DFT results

* In5GaP5As (P3m1), C substituting for P (site 4 of 5), 1 in 20: optPBE-vdW (remark: doubtful: it includes the strain energy of another functional's geometry) substitution energy E_sub 2.94 eV
* RuPtNi2Al4 (P4/mmm), Cu substituting for Ni (site 1 of 2), 1 in 8: SOGGA substitution energy E_sub 0.81 eV
* SnCa6O8 (Fm-3m), phosphorus dopant on an oxygen site (6-fold site), 1-in-16 replacement: MACE-MPA-0 (machine-learned potential) substitution energy E_sub 7.12 eV
* AlSc2Y (P4mm), indium dopant on an aluminum site, 1-in-8 replacement: PET-OMat-S (machine-learned potential) substitution energy E_sub -0.05 eV
* IrNb2Si2 (C2/m), aluminum dopant on a silicon site (next to 1 Ir, 7 Nb and 1 Si), 1-in-12 replacement: r2SCAN substitution energy E_sub 0.65 eV
* Cd2Hg3Zn3Te8 (P-4), Al substituting for Zn (site 2 of 2), 1 in 6: HSE06 (remark: doubtful: it includes the strain energy of another functional's geometry) substitution energy E_sub 0.99 eV
* UAsTe (P4/nmm), Bi substituting for Te, 1 in 8: rVV10 (remark: doubtful: it includes the strain energy of another functional's geometry) substitution energy E_sub 1.47 eV
* Au3PdZr2 (P4mm), cadmium dopant on a palladium site, 1-in-4 replacement: r2SCAN substitution energy E_sub 1.72 eV
* Ni12Zr2Si7 (P-3), antimony dopant on a silicon site (6-fold site), 1-in-14 replacement: r2SCAN+SOC (remark: doubtful: it includes the strain energy of another functional's geometry) substitution energy E_sub 1.12 eV
* Ag4Al5 (P-1), Li substituting for Ag (site 1 of 2), 1 in 16: PET-MAD-S 1.6 (machine-learned potential) substitution energy E_sub -0.38 eV
* CaMg2Zn9 (C2/m), Hg substituting for Zn (site 2 of 3), 1 in 27: PET-OMAD-S (machine-learned potential) substitution energy E_sub 0.14 eV
* NbMoS2Se2, P substituting for S (next to 1 Mo and 2 Nb) in a sheet, 1 in 12: r2SCAN substitution energy E_sub 1.96 eV